DFT results

Compound; Space group; Case; Theory; Lowest optical phonon at the zone centre (negative if imaginary) [cm⁻¹]
MoW3O12; Pmm2, #25; under biaxial strain of -1.6% in the (001) plane; PET-MAD-S 1.6 (machine-learned potential); -122.1
Al2CuAg; P-3m1, #164; -; EAM (force field); 109.7
zinc-blende GaAs; F-43m; -3% biaxial strain in the (001) plane, other dimensions held; DFT (PBE); 276.6
In2AlSb2As; P3m1; +1.2% biaxial strain in the (0001) plane; DFT (r2SCAN); 34.57